We ran r2SCAN on Zn-site Al with added H close to the a-HfO2/a-InGaZn4O7 interface (6.8 Å into the amorphous InGaZn4O7 from interface 1) (remark: one site in one model; not checked against measurements) and found that its binding energy (positive if bound) relative to interstitial H 5.8 Å into the amorphous InGaZn4O7 (Fermi level at the VBM of amorphous InGaZn4O7) is -0.10 eV, its binding energy (positive if bound) relative to interstitial H 5.8 Å into the amorphous InGaZn4O7 (Fermi level at mid-gap of amorphous InGaZn4O7) is -0.10 eV and its binding energy (positive if bound) relative to interstitial H 5.8 Å into the amorphous InGaZn4O7 (Fermi level at the CBM of amorphous InGaZn4O7) is -0.10 eV.